Calculated properties

Within r2SCAN, Ni5Si (C2/m) is found to have a density of 8.509 g/cm^3, a mean distance to the closest neighbouring atom of 2.426 Å, a length of lattice vector a of 7.688 Å, a b-axis lattice constant of 3.503 Å, a cell parameter along the c axis of 4.890 Å and a lattice parameter β (conventional cell) of 107.6 °.